{"formula": "Sr2Nb2O7", "sg": "Cmc21", "case": "-3% uniaxial strain along [100]", "xc": "r2SCAN", "remark": "doubtful", "E_strain [meV atom⁻¹]": 8.396}